Calculated properties

* Sc3S2 in R-3m, neutral S vacancy, 35-atom cell, Sc-rich: HSE06 (remark: doubtful: it includes the strain energy of another functional's geometry) formation energy 0.2 eV
* VSnS4 in P21/c, No. 14, Vac(V)^0, 24-atom cell, μi = μi(pure element): HSE06 (remark: doubtful: it includes the strain energy of another functional's geometry) formation energy 4.3 eV
* In4NP3 in P3m1, No. 156, V(P)^0 (site 3 of 3), 32-atom cell, μi = μi(pure element): r2SCAN-L (remark: doubtful) formation energy 2.1 eV
* Zr2PdAu3 in P4mm, No. 99, Zr(Au)^0 (next to 5 Au and 5 Zr), 24-atom cell, μi = μi(pure element): r2SCAN+SOC formation energy 2.1 eV
* Al8Ge in I4/mmm, No. 139, V(Al)^0 (next to 11 Al and 1 Ge), Ge-rich environment, 27 atoms per supercell: MACE-MPA-0 (machine-learned potential) formation energy 0.6 eV
* BaGaGeH in P3m1, No. 156, Ge(i)^0, 36-atom cell, μi = μi(pure element): PBEsol formation energy 3.3 eV
* Fe8Zn in I4/mmm, neutral Fe vacancy (14-fold site), 27-atom cell, Zn-rich: PBEsol formation energy 1.7 eV
* Y2Cu2Ga in C2/m, No. 12, V(Y)^0, 35-atom cell, μi = μi(pure element): PET-OMat-S (machine-learned potential) formation energy 2.0 eV
* Sc3In3Ga2N8 in C2/m, No. 12, Ga(In)^0 (site 1 of 2), 48-atom cell, μi = μi(pure element): r2SCAN formation energy -0.5 eV
* Bi2InO4F in C2/m, neutral O interstitial, 24-atom cell, from the pure elements: r2SCAN+D4 formation energy 1.9 eV
* Ir2NiCu2Al3 in Cmm2, No. 35, N(i)^0, 32-atom cell, μi = μi(pure element): r2SCAN+rVV10+SOC (remark: doubtful: it includes the strain energy of another functional's geometry) formation energy 1.2 eV
* MgHfNi4 in F-43m, No. 216, Ni(Mg)^0, 24-atom cell, μi = μi(pure element): r2SCAN formation energy 0.0 eV
* SbAuF6 in P-1, neutral Au vacancy, 32-atom cell, from the pure elements: OFR2 (remark: doubtful: it includes the strain energy of another functional's geometry) formation energy -0.5 eV
* BiSbTe2Se, Te(Se)^0 (next to 3 Sb) in a sheet, 20-atom cell, μi = μi(pure element): r2SCAN formation energy 0.1 eV
* Ga2AlSb3 in Pmm2, No. 25, Ga(Sb)^0 (site 1 of 4), 24-atom cell, μi = μi(pure element): r2SCAN formation energy 1.7 eV
* Hf8Ga2C3N3 in P-3m1, No. 164, V(N)^0 (site 2 of 2), 48-atom cell, μi = μi(pure element): HSE06 (remark: doubtful: it includes the strain energy of another functional's geometry) formation energy 4.3 eV
* Sr2Au4InGa3 in P-4m2, No. 115, V(Au)^0 (site 1 of 3), 30-atom cell, μi = μi(pure element): r2SCAN formation energy 1.2 eV
* Mg3Y3PtSi2 in P-62m, No. 189, Y(Mg)^0, 27-atom cell, μi = μi(pure element): r2SCAN+D3(BJ) (remark: doubtful: it includes the strain energy of another functional's geometry) formation energy 0.3 eV
* rock-salt AgBr in Fm-3m, No. 225, Cu(i)^0, Br-rich environment, 32 atoms per supercell: AM05 (remark: doubtful) formation energy 1.6 eV
* CrNiP in P-62m, No. 189, V(P)^0 (9-fold site), 27-atom cell, μi = μi(pure element): MACE-MPA-0 (machine-learned potential) formation energy 2.6 eV
* TaNb3AsP3 in Cm, neutral As-on-P antisite (site 6 of 6), 32-atom cell, from the pure elements: PBEsol formation energy 0.9 eV
* PdNiIn2 in Fm-3m, No. 225, V(Ni)^0, 32-atom cell, μi = μi(pure element): MACE-MPA-0 (machine-learned potential) formation energy -0.1 eV
* La2Pt4NiGa3 in P-4m2, No. 115, V(Ga)^0 (5-fold site), 30-atom cell, μi = μi(pure element): HSE06 (remark: doubtful: it includes the strain energy of another functional's geometry) formation energy 2.3 eV
* SrZnBiH in P3m1, No. 156, V(Sr)^0, 36-atom cell, μi = μi(pure element): WC (remark: doubtful: it includes the strain energy of another functional's geometry) formation energy 4.0 eV
* InGaBP3 in Imm2, No. 44, In(Ga)^0, 30-atom cell, μi = μi(pure element): r2SCAN+SOC (remark: doubtful: it includes the strain energy of another functional's geometry) formation energy 0.8 eV
* Ti2TaRuAl4 in Pmm2, neutral Al vacancy (site 1 of 4), 32-atom cell, from the pure elements: HSE06 (remark: doubtful: it includes the strain energy of another functional's geometry) formation energy 2.8 eV
* Sr3Pt8Zn in Cm, neutral Pt vacancy (site 2 of 4), 36-atom cell, from the pure elements: rev-vdW-DF2 (remark: doubtful: it includes the strain energy of another functional's geometry) formation energy 2.1 eV
* NbWGeSi3 in P4mm, No. 99, V(W)^0, 24-atom cell, μi = μi(pure element): PBEsol formation energy 3.7 eV
* Cd2Sn2PSb3 in C2, No. 5, V(Cd)^0, 32-atom cell, μi = μi(pure element): MACE-MPA-0 (machine-learned potential) formation energy 1.0 eV
* Ba5Ag2Sn in Fmmm, No. 69, Ag(i)^0, 32-atom cell, μi = μi(pure element): r2SCAN formation energy 0.4 eV
* NbWMo14 in P4/mmm, No. 123, H(i)^0, 32-atom cell, μi = μi(pure element): WC (remark: doubtful: it includes the strain energy of another functional's geometry) formation energy 0.3 eV
* Nb2Pd9Zn in P4/mmm, No. 123, V(Pd)^0 (site 2 of 4), 24-atom cell, μi = μi(pure element): r2SCAN formation energy 2.2 eV